Task: estimate the GAM result for Cd2SiTe4 (space group I-42m) (on the lattice of Mg2SiTe4).
Answer: min. optical phonon freq. at Γ (imag. as negative) 39.43 cm-1, average electronic part of the relative permittivity 7.949, static refractive index n(0) averaged over directions 2.820 and extraordinary minus ordinary refractive index -0.015

Q: What does DFT-PBEsol give for LiBaSb (space group No. 129)?
A: The min. optical phonon freq. at Γ (imag. as negative) is 63.74 cm-1.

Task: estimate the DFT-r2SCAN result for ordered Mg₀.₃₇₅Cd₀.₁₂₅Zn₀.₅Te (space group No. 156).
Answer: min. optical phonon freq. at Γ (imag. as negative) 17.89 cm-1, directionally averaged lattice thermal conductivity κL at 300 K 5.698 W m-1 K-1, κL (⊥ c, 300 K) 6.669 W m-1 K-1, c-axis lattice thermal conductivity at 300 K 3.756 W m-1 K-1 and direction-averaged lattice contribution to the thermal conductivity at 300 K with every element isotopically pure 5.881 W m-1 K-1

Q: What does rVV10 give for BiAsTe (space group No. 12) (pressure: 1 GPa)?
A: The min. optical phonon freq. at Γ (imag. as negative) is -37.00 cm-1.